DFT results

MnNa₂O₆Te in R3, vanadium incorporated on the Mn sublattice, 1 in 4; PBEsol (remark: doubtful: the moment doesn't fit the electron count, so bands are partly filled on this k-mesh); total spin magnetic moment of the cell: 9.778 Bohr magnetons; largest on-site spin moment: 2.471 Bohr magnetons
MgScAu in P-62m; LDA; DOS within ~0.4 eV of EF: 0.843 states/eV per atom
AgCo₂ in P3̄m1, (101̄1) slab, 4.5 Å film; MACE-MPA-0 (machine-learned potential); E_surf: 1.43 J/m2
TiCo3 in I4/mmm, (100) surface, 5.3 Å film; TASK (remark: doubtful); magnetic moment per atom: 0.93 Bohr magnetons per atom
ordered Al₀.₇₅In₀.₂₅P₀.₂₅Sb₀.₇₅ in Pm; HSE06 (remark: doubtful: it includes the strain energy of another functional's geometry); mixing enthalpy with respect to R3m Al₄PSb₃ and R3m In₄PSb₃: -5.422 meV per atom
AsS₄Sc in I4̄; r2SCAN; volume per atom: 26.2 Å^3/atom
Ru₆TaW in P4/mmm, neutral Ta on the W site (TaW), 32-atom cell; PBEsol; DOS within ~0.4 eV of EF: 1.026 states/eV per atom
Mo₄S₈Se₂Ti, neutral Se on the Mo site (SeMo) (site 3 of 4) in a sheet, 30-atom cell; r2SCAN; distance between the outermost atomic planes: 3.415 Å; mean outward relaxation of the nearest neighbours around the defect: 0.126 Å; maximum host-atom displacement Δr_max: 0.206 Å
KSbSn in P6₃mc, neutral Sb self-interstitial (Sbᵢ), 24-atom cell; r2SCAN+rVV10 (remark: doubtful: the moment doesn't fit the electron count, so bands are partly filled on this k-mesh); total spin magnetic moment of the cell: 0.518 Bohr magnetons; largest on-site spin moment: 0.100 Bohr magnetons
ordered In₀.₅Ga₀.₁₂₅Al₀.₃₇₅Sb in Fmm2, neutral Al on the In site (AlIn), 32-atom cell, from the pure elements; TM (remark: doubtful: it includes the strain energy of another functional's geometry); formation energy E_f: 0.04 eV
AgAu₄Pt in Cmc2₁; HSE06; DOS within ~0.4 eV of EF: 0.279 states/eV per atom
Cu₂HgSSiTe₃ in Cm, Ga incorporated on the Hg sublattice (GaHg), 1 in 4; PBEsol; energy of substitution: 0.12 eV